DFT results

Q: What does rev-vdW-DF2 give for the reaction CH$_2$C(O)CHCHCH* + O* → CH$_2$C(O)CHCCH* + OH* on the Mo(110) surface (remark: this method missed its lab check)?
A: The transition-state energy relative to the separately adsorbed reactants is 1.61 eV.

Task: estimate the RPBE//rev-vdW-DF2 result for the reaction CCHCHCHCHCC* + O* → CCHCHCCHCC* + OH* on the Ru(10$\bar{1}$5) surface (remark: the barrier may be far too high, as the path may not begin at the reactant's lowest pose).
Answer: transition-state energy relative to the separately adsorbed reactants 2.00 eV

Q: What does RPBE//rev-vdW-DF2 give for the step HF* + O* → OH* + F* on the (211) facet of Rh (remark: a lower minimum lies just before the saddle)?
A: The transition-state energy relative to the separately adsorbed reactants is 0.03 eV.